{"compound": "Al2GaN4Sc", "space_group": "Pm, no. 6", "method": "mBJ", "electron effective mass m* [m_e]": 0.37}
{"compound": "zhangpeishanite (BaClF)", "system": "at 1 GPa", "method": "PBEsol+D3", "calculated E_gap [eV]": 5.63}
{"compound": "HfO4Zr", "space_group": "P4/nbm, no. 125", "method": "PBEsol", "electron effective mass m* [m_e]": 0.80}
{"compound": "CdSiO3", "space_group": "Imm2", "method": "r2SCAN", "density [g/cm3]": 6.423, "mean nearest-neighbor separation [Å]": 1.857, "unit cell dimension a [Å]": 2.793, "unit-cell parameter b [Å]": 11.45, "lattice parameter c [Å]": 6.096, "mean distance between the cadmium site and the 4 closest atoms [Å]": 2.207, "lab value": "CdSiO3 (monoclinic, P21/c): density 5.1 g/cm³ (298 K)"}
{"compound": "MoN3TaW", "space_group": "P3m1, no. 156", "system": "-1% (0001) biaxial strain", "method": "PBE", "unit cell dimension a [Å]": 2.878, "lattice parameter c [Å]": 8.692, "density [g/cm3]": 13.39, "mean nearest-neighbor separation [Å]": 2.189, "shortest Mo–neighbor distance in the first coordination shell [Å]": 2.216, "d_max from Mo to its first coordination shell [Å]": 2.228}
{"compound": "Co2InScZr", "space_group": "Cmmm, no. 65", "system": "at 2.5 GPa", "method": "PBE", "D(E) averaged from about 0.2 eV below to about 0.2 eV above EF [states/eV per atom]": 1.058}
{"compound": "NbV3O8", "space_group": "Cmmm", "method": "PBEsol", "net spin moment [μB/atom]": 0.33}
{"compound": "Bi2NbTa", "space_group": "Cm, no. 8", "method": "PET-OMat-S (machine-learned potential)", "formation energy per atom [eV/atom]": 0.50}
{"compound": "barium monoferrite (BaFe2S4)", "system": "uniaxial strain ∥ [100]: +1%", "method": "PBE", "lattice parameter c [Å]": 5.212, "density [g/cm3]": 3.980, "mean nearest-neighbor separation [Å]": 2.364, "shortest S–neighbor distance in the first coordination shell [Å]": 2.203, "d_max from S to its first coordination shell [Å]": 2.205, "mean strain normal to the load axis [%]": -0.324, "lab value": "unstrained BaFe2S4 (β, I4/m): a = 7.678, c = 5.292 Å"}
{"compound": "O4SnZn3", "space_group": "P4/mmm, no. 123", "method": "r2SCAN", "calculated E_gap [eV]": 0.00}
{"compound": "HfO2", "space_group": "Pca21, no. 29", "method": "HSE06", "calculated lowest direct bandgap [eV]": 6.200, "lab value": "HfO2 (phase not stated): smallest direct gap 5.9 eV"}
{"compound": "GeSe2", "space_group": "I-42d, no. 122", "method": "PET-OMat-S (machine-learned potential)", "cell volume per atom [Å³ per atom]": 30.0}